Compound  Symmetry  Theory  Remark  Energy of mixing from CoAgSi2 and CoAgGe2 in the Pmc21 structure [meV/atom]
Co2Ag2SiGe3  Pm, monoclinic  PBEsol  doubtful: the cell and its end members may not have kept one structure  -3.812
CoAgSiGe  Pmc21, orthorhombic  r2SCAN+rVV10  doubtful: it includes the strain energy of another functional's geometry  -6.314